DFT results

The reaction GaH(g) → GaH* (adsorption of a growth species) on clean Ga-adatom GaN(0001)-(2×2) surface (1.05 nm² cell) was studied in HSE06-D3(BJ)//r²SCAN+rVV10 (remark: not checked against measurements), where its adsorbate binding energy E_b (negative if bound) equals -2.95 eV.
A Hf atom (in Cl3Hf; bonded to 3 Cl, and to 2 O of the surface) of the adsorbed product of the step HfCl4 → HfCl3* + Cl* on ZnO(10-10) (wurtzite, clean surface) (coverage 0.75 per nm²) was studied in r²SCAN on r²SCAN+rVV10 geometries (remark: the product may have lower forms), where its Hf Bader charge (ground state) equals 2.45 e.
the gas-phase dissociative electron attachment e⁻ + ZnMe(SiH3) → ZnMe⁻ + SiH3 was studied in B2GP-PLYP-D3(BJ)//ωB97X-D3(BJ) (remark: not checked against measurements), where its thermochemical threshold at 0 K equals 2.16 eV.
Within optB88-vdW//r²SCAN+rVV10, the reaction [C5H4N]* + HfCl4 → Cl* + [C5H4N]HfCl3* at a full inhibitor layer of pyridine (bound by pyridine → C5H4N* + ½ H2; 4.7 per nm²), less one molecule per cell, on bare Cu(111) surface (1.48 nm² cell) (remark: not checked against measurements) is found to have a ΔE, separated reactants → adsorbed products of 0.06 eV.
O at an interstitial site in a-Ga2O3 (at a site where it rests at charge 0 as a peroxide ion, with O bonded to Ga at 2.14 Å, Ga at 2.16 Å, and O bonded to Ga at 1.84 Å, Fermi level at the conduction band minimum, against ½O2) was studied in DD-PBE0 (remark: a learned potential made the glass; not checked against measurements, and a related check on crystals missed; a single hole may be bound too weakly; one site in one model), where its defect formation energy, q = -1 equals -1.23 eV.
Within PBE0-D3(BJ)//ωB97X-D3(BJ), the gas-phase dissociative ionization e⁻ + HfCl3(NEtMe) → HfCl3⁺ + NEtMe + 2 e⁻ (remark: not checked against measurements) is found to have a thermochemical threshold at 0 K of 11.86 eV.
The reaction O-H* + Ta(NMe2)5 → O-Ta(NMe2)4* + HNMe2 (Ta(NMe2)5 = pentakis(dimethylamido)tantalum) at a full inhibitor layer of acetic acid (bound by AcOH + OH* → C2H3O2* + H2O; 0.7 per nm²) on amorphous SiO2 with a methylated surface, used as a model of SiOCH, having 2.8 Si-CH3 and 1.4 OH per square nanometer (1.45 nm² cell) was studied in r²SCAN+rVV10 (remark: one patch of a glass that a learned potential made; the slab may have a lower form), where its reacting H-N distance at the transition state equals 1.35 Å, its reacting Ta-O distance at the transition state equals 3.37 Å, its reacting O-H distance at the transition state equals 1.17 Å and its reacting Ta-N distance at the transition state equals 2.20 Å.
A Fe interstitial defect in zinc-blende Si0.5Ge0.5 (F-43m) (an ordered alloy, charge 0, spin 1, about Td symmetry, nucleus: Si with 4 Ge at 2.40 Å, 9.9 Å from the atom with the most spin, mean of 12 alike) was studied in DD-PBE0 on HSE06 geometries, where its ∫(ρ↑ − ρ↓) dV over the atom's Voronoi cell equals 0.000 electrons.
Within HISS, O vacancy in amorphous In–Ga–Zn–O with a cation ratio In:Ga:Zn of 3:2:1 (174-atom sample no. 5, Fermi level at the conduction band minimum, against ½O2) (remark: a learned potential made the glass; not checked against measurements) is found to have a formation energy of the most favorable site in the +2 charge state of 3.28 eV and a formation energy of the most favorable site in the 0 charge state of 2.73 eV.
Within DD-PBE0, N on O's site in amorphous In-Zn oxide (In:Zn = 5:1) (remark: a learned potential made the glass; not checked against measurements, and a related check on crystals missed; a single hole may be bound too weakly) is found to have a standard deviation over sites of the effective correlation energy U of 0.52 eV.
A Co atom occupying an Al lattice site in Al3Ti (I4/mmm) (the 2b Al site, D022 structure) was studied in PBEsol + defect scattering theory (remark: not checked against measurements; the functionals differ widely), where its direction-averaged residual resistivity per atomic percent in the dilute limit equals 19.5 μΩ cm per at.%.
Si2Cl6 on p(2×1)-O/Mo(110), 0.5 ML O in threefold hollows (coverage 0.89 per nm², intact) was studied in r²SCAN+rVV10 (remark: at best metastable, as a reacted form is lower in r2SCAN+rVV10), where its min. nonbonded d(Cl···Mo), Cl in adsorbate, Mo in surface equals 3.47 Å, its largest change in Si-Si bond length on adsorption equals 0.041 Å and its largest Si-Cl bond length change upon adsorption equals 0.009 Å.
V_O + 2 F near the a-Al2O3/a-InGaZnO4 interface (5.1 Å into the amorphous Al2O3 from interface 1) was studied in HSE06 (remark: one site in one model; not checked against measurements), where its total detachment energy of 2 F to free atoms at unchanged charge state 0 equals 11.83 eV.
An In atom (bonded to 5 O; to 6 O without the defect; 2.46 Å from the defect) at interstitial H (charge +1; as a hydroxyl; nearest metals In at 2.5 Å, Ga at 2.6 Å, In at 2.7 Å, In at 2.7 Å and In at 2.8 Å) in amorphous In-Ga-Zn oxide (In:Ga:Zn = 3:1:1) was studied in r²SCAN (remark: not checked against measurements; a learned potential made the glass; without the cell's charged background, about 0.2 eV higher per unit of positive charge; with the core hole its sign may differ), where its In 1s XPS binding energy shift (initial-state approximation) referenced to the mean of all In sites in the defect-free film equals -0.11 eV and its change in the atom's initial-state In 1s binding energy on introducing the defect equals 0.26 eV.
Within rev-vdW-DF2//r²SCAN+rVV10, ClF3/Si(100)-(2×1)-F (one F bonded to each dimer atom) (coverage 0.85 per nm², reacted: split into Cl (on Si) and 3 × F (on Si), 3 Cl-F bonds opened) (remark: not checked against measurements; other products may be lower) is found to have an energy of reactive adsorption from the gas phase, negative for exothermic adsorption of -10.70 eV.
Within HSE06 on r²SCAN geometries, an In atom (bonded to 6 O and 1 H; to 6 O without the defect; 2.30 Å from the defect) at interstitial H (charge -1; as H on metal; nearest metals Ga at 1.7 Å, Ga at 2.2 Å, In at 2.3 Å, In at 2.9 Å and Ga at 3.1 Å) in amorphous indium-gallium oxide (1:1 In:Ga) (remark: such values missed their lab check, which had only other elements; a learned potential made the glass; usually not the lowest form at this charge; includes a lasting rearrangement of the glass) is found to have a ¹¹⁵In quadrupole coupling C_Q (eQV_zz/h) of -195 MHz.
TiO2 (rutile) ((110) film strained 50% of the way to the lattice of MoO2, space group Imma) was studied in r²SCAN+rVV10 (remark: not checked against measurements), where its E(strained) − E(stress-free) equals 46.2 meV per formula unit, its average in-plane normal stress (positive in tension) equals -2.7 GPa, its in-plane film strain due to the basal lattice mismatch (positive if tensile) equals 2.88 % and its in-plane film strain due to the mismatch in c (positive if tensile) equals -2.88 %.
A F atom occupying an As lattice site in ZB GaAs (charge 0, atom: Ga with 4 As at 2.43 to 2.47 Å, 4.8 Å from the defect) was studied in r²SCAN ΔSCF (remark: such values missed their lab check, which had only other elements; one k-point can split like atoms by about 0.3 eV), where its ΔE_B(Ga 2p) relative to the perfect crystal equals -0.14 eV, its initial-state Ga 2p binding-energy shift with respect to the pristine crystal equals -0.13 eV and its ΔE_B(Ga 2p) due to final-state effects (vs. the pristine host) equals -0.01 eV.
La at a substitutional site in diamond (C) (charge +1, no free-carrier scattering, 1e20 defects/cm³) was studied in r²SCAN + T-matrix and Boltzmann transport (remark: this method missed its lab check on dopants that give free carriers), where its average phonon-defect relaxation rate 1/τ at 4 THz, mass mismatch only equals 10 ns⁻¹, its average phonon-defect relaxation rate 1/τ at 6 THz, mass mismatch only equals 290 ns⁻¹, its average phonon-defect relaxation rate 1/τ at 8 THz, mass mismatch only equals 620 ns⁻¹, its average phonon-defect relaxation rate 1/τ at 12 THz, mass mismatch only equals 91 ns⁻¹, its average phonon-defect relaxation rate 1/τ at 16 THz, mass mismatch only equals 57 ns⁻¹ and its average phonon-defect relaxation rate 1/τ at 24 THz, mass mismatch only equals 76 ns⁻¹.
The reaction Al* + F* + CH3SH(g) → Al(SCH3)* + HF(g) at the added Al atom (originally bonded to 5 F) on α-AlF3(01-12) plus one AlF3 unit (1.92 nm² cell) was studied in RPBE//r²SCAN+rVV10 (remark: not checked against measurements), where its reaction energy ΔE for taking up the ligand equals 0.84 eV.
a free pair of neutral bromine and strontium atoms (lowest electronic state found, spin-unrestricted) was studied in scalar-relativistic r²SCAN, where its ⟨S²⟩ value at R = 0.3 Å equals 0.76, its ⟨S²⟩ value at R = 0.35 Å equals 0.83, its ⟨S²⟩ value at R = 0.4 Å equals 0.75, its ⟨S²⟩ value at R = 0.45 Å equals 0.75, its ⟨S²⟩ value at R = 0.5 Å equals 0.75 and its ⟨S²⟩ value at R = 0.6 Å equals 0.75.
Within rev-vdW-DF2, an adlayer of SiH on the Si-terminated (10-12) surface of TaSi2 (1.53 nm² cell) (remark: the surface itself rearranges; at best metastable in rev-vdW-DF2) is found to have a surface work function at 13.8 adsorbates/nm² of 4.40 eV, an adsorbate Bader charge, averaged over the adlayer, at 13.8 adsorbates/nm² of -0.09 e, a surface work function at 14.4 adsorbates/nm² of 4.32 eV and an adsorbate Bader charge, averaged over the adlayer, at 14.4 adsorbates/nm² of -0.09 e.
F at the Σ3 (112)[1-10] symmetric tilt grain boundary in bcc W (one solute atom per 0.74 nm²) was studied in r²SCAN (remark: only its sign was checked against measurements), where its ΔW_sep per solute atom (Rice-Wang), solute at the most stable site of either fracture surface, negative for embrittlement equals -6.03 eV and its ΔW_sep per unit area with the solute on its preferred fracture surface, at the most stable site equals -1.31 J/m^2.
the gas-phase reaction Se(NiPr2)2 → Se(NiPr2) + NiPr2 was studied in a collision-limit estimate on PBE0-D3(BJ) (remark: not checked against measurements), where its upper-limit estimate of log10(k_∞ / s⁻¹) at T = 200 °C equals 4.6, its upper-limit estimate of log10(k_∞ / s⁻¹) at T = 300 °C equals 7.4 and its upper-limit estimate of log10(k_∞ / s⁻¹) at T = 400 °C equals 9.4.
Ge on Ga's site with added H near the interface of amorphous HfO2 on amorphous InGa3Zn2O8 (3.3 Å into the amorphous InGa3Zn2O8 from interface 1) was studied in HISS (remark: one site in one model; shallow levels aren't counted; includes a wider rearrangement of the stack), where its stable charge state across the a-InGa3Zn2O8 band gap equals 2 e.
Within HSE06-D3(BJ) on r²SCAN+rVV10 geometries, one Se atom on free-standing monolayer h-BN with a divacancy (at the transition state for passing through) (remark: bonds of the sheet break open) is found to have a computed Γ-point band gap (70-atom sheet supercell) of 3.64 eV.
Within ωB97M-V/C-PCM//B3LYP-D4, the aqueous cleavage of the Si-Si bond of Si(SiH3)F2-SiH3 (a cluster model of silicon) by two HF (3 further explicit waters, etchant at 1 mol/L, its parts already together, associative path) (remark: this method missed its lab check) is found to have a ΔG_RC relative to isolated reactants (T = 25 °C) of 37.2 kJ/mol, a ΔG‡(TS1) vs. separated reactants (Si–F formation, 25 °C) of 40.5 kJ/mol, a G_rel of the intermediate (adduct, 25 °C, separated reactants as reference) of 40.6 kJ/mol, a ΔG‡ of TS2 for Si–Si scission with 3 H transfers at 25 °C, measured from the separated reactants of 106.0 kJ/mol and a Gibbs free energy change from the separated reactants to the product complex at 25 °C of -103.3 kJ/mol.
Within PBEsol + defect scattering theory, a C interstitial defect in NiAl (Pm-3m) (remark: not checked against measurements; another form has nearly the same energy) is found to have a specific residual resistivity (dilute limit) of 8.51 μΩ cm per at.%.
LuPt (Pnma) (r2SCAN structure, axes b < c < a) was studied in r²SCAN + spin-orbit coupling, where its specific Sharvin conductance, (111) plane equals 0.458 ×10¹⁵ S/m².
Within r²SCAN, Mg on Si's site next to a vacancy of N in β-Si3N4 (P63/m) (charge +1, on the N site with 3 Si at 1.73 Å, atom: Mg with 3 N at 1.90 to 1.91 Å, part of the defect) is found to have a net Bader charge on Mg in the ground state of 1.61 e.
A Cl atom (in Cl3Si; bonded to Si; one of 3 alike) of reacted SiCl4 (split into Cl3Si (on Ge) and Cl (on Ge)) on clean (100) surface of germanium with p(2×2) ordering of buckled dimers (coverage 0.78 per nm²) was studied in r²SCAN on r²SCAN+rVV10 geometries (remark: other products may be lower), where its Cl Bader charge (ground state) equals -0.73 e, its Bader charge on Cl in the core-hole state, including the charge of the hole equals 0.01 e, its increase in the adsorbate's Bader electron population with the core hole (an overestimate of the charge transfer) equals 0.37 and its difference between the highest and lowest initial-state Cl 2p3/2 shifts of like atoms equals 0.07 eV.
Within RPBE, Cu substituting for Si at the (110) twin boundary in MnP-type NiSi (one solute atom per 0.68 nm²) (remark: not checked against measurements) is found to have a lowest segregation energy, referenced to a substitutional site in bulk NiSi (negative values favour segregation) of -0.60 eV.